When those unreacted O-H bonds that were held in place (1 per cell) around the step O-MoOCl3* + H2O → O-MoOCl2(OH)* + HCl (earlier: MoOCl4 binds at O-H and loses Cl as HCl) on α-cristobalite SiO2(101) with 4.9 single silanols per nm² (1.6 nm² cell) is calculated with finite-field PBEsol (remark: not checked against measurements; the product may have lower forms; each bond is taken as a local mode), the summed infrared intensity of their stretches (after the step, field normal to the surface) is 3 km/mol. When those unreacted Si-H bonds that were held in place (3 per cell) around the step Si-H* + MoOCl4 → Si-MoOCl3* + HCl on H-passivated Si(100)-2×1 surface made up of H–Si–Si–H dimers (supercell cross-section 1.2 nm²) is calculated with finite-field PBEsol (remark: not checked against measurements; each bond is taken as a local mode), the summed infrared intensity of their stretches (before the step, field normal to the surface) is 41 km/mol. We ran finite-field PBEsol on those unreacted Ge-H bonds that were held in place (14 per cell) around the step H* + H* → H2(g) (with both atoms from the first of two neighbouring top atoms that aren't dimerised (GeH-H and GeH-H); each site atom also has an outer H) on Ge(001)-2x1 with a chemisorbed H layer (supercell cross-section 2.6 nm²) (remark: not checked against measurements; the product may have lower forms; each bond is taken as a local mode) and found that its summed infrared intensity of their stretches (after the step, field normal to the surface) is 332 km/mol. We ran finite-field PBEsol on those unreacted O-H bonds that were held in place (1 per cell) around the step N-H* + MoO2Cl2 → N-MoO2Cl* + HCl on aminated monoclinic HfO2(001) with 3.8 bridging NH2 and 3.8 bridging OH per nm² (supercell cross-section 1.1 nm²) (remark: not checked against measurements; each bond is taken as a local mode) and found that its summed infrared intensity of their stretches (before the step, field normal to the surface) is 1 km/mol.